Computed values

| Crystal | Symmetry | Functional | Spectral position of the reflectivity minimum [nm] | dip reflectance [%] |
|---|---|---|---|---|
| hexagonal YNiSi | P-6m2, No. 187 | r2SCAN | 400 | 20 |
| monoclinic Ag3PdBr6Cl2 | C2/m, No. 12 | r2SCAN+rVV10 | 520 | 17 |
| orthorhombic AgNTe2 | Cmmm, No. 65 | r2SCAN+rVV10 | 410 | 14 |
| monoclinic Ta2Pd3Pt4 | C2/m, No. 12 | r2SCAN | 460 | 53 |
| cubic ordered Ba0.5Sr0.5Ag | Fm-3m, No. 225 | r2SCAN | 670 | 30 |
| cubic LiScPdAl | F-43m, No. 216 | r2SCAN | 410 | 36 |
| Fe6RhPt | P4/mmm | r2SCAN | 420 | 51 |
| orthorhombic K2Ag2Te3 | Cmcm, No. 63 | r2SCAN+rVV10 | 720 | 22 |
| NbRh2Pt6 | P42/mnm | r2SCAN | 570 | 64 |
| trigonal YScCo2Ge2 | P-3m1, No. 164 | r2SCAN | 480 | 36 |
| orthorhombic Pr3Cu4Sn4 | Immm, No. 71 | r2SCAN | 650 | 47 |
| tetragonal TaRh2Pd | P4/mmm, No. 123 | r2SCAN | 520 | 59 |
| orthorhombic ScZrSi2 | Amm2, No. 38 | r2SCAN | 560 | 44 |
| Ru2B3 | P63/mmc | r2SCAN | 550 | 39 |
| monoclinic SrCu2Bi2 | P21/m, No. 11 | r2SCAN+rVV10 | 650 | 43 |
| orthorhombic ErNiSi2 | Cmcm, No. 63 | r2SCAN | 660 | 46 |
| orthorhombic CaPtGeSi | Cmcm, No. 63 | r2SCAN | 560 | 36 |
| trigonal Ba2Sn6Bi | P-3m1, No. 164 | r2SCAN | 420 | 57 |
| cubic VIrAl2 | Fm-3m, No. 225 | r2SCAN | 660 | 27 |
| monoclinic ordered TiSe0.5S1.5 | Pm, No. 6 | r2SCAN+rVV10 | 440 | 24 |
| tetragonal LiBa2Cu3Sb4 | P-4m2, No. 115 | r2SCAN | 600 | 31 |
| rhombohedral Y3MgAu4 | R-3m, No. 166 | r2SCAN | 410 | 33 |
| tetragonal YNiAl6 | P4/mmm, No. 123 | r2SCAN | 490 | 56 |
| tetragonal Ru4IrGa5 | P4/mmm, No. 123 | r2SCAN | 620 | 30 |